Simulation summary

Calculations on a sheet of HfZrTe2Se2 (-0.8% biaxial strain in its plane) with WC yield an energy difference ΔE with respect to the unstrained lattice of 1.357 meV/atom and an average in-plane stress σ_2D (+ tensile, − compressive) of -0.659 N/m. Calculations on GdZnPO (R-3m) (+1% uniaxial strain along [1-100], other dimensions held) with MACE-MPA-0 (machine-learned potential) yield an energy difference ΔE with respect to the unstrained lattice of 0.945 meV/atom and a uniaxial stress (tension positive) of 1.754 GPa.